formula  symmetry  system  functional  remark  result
β-Sn3N4 (0001)  P6_3/m  6.9 Å thick film  PBE+D3(BJ)  doubtful: it includes the strain energy of another functional's geometry  surface formation energy 1.63 J m-2
rhombohedral SrCa3O4  R-3m  -  DFT (PBEsol)  -  second-order elastic constant C13 62.38 GPa; second-order elastic constant C33 205.0 GPa; second-order elastic constant C44 76.33 GPa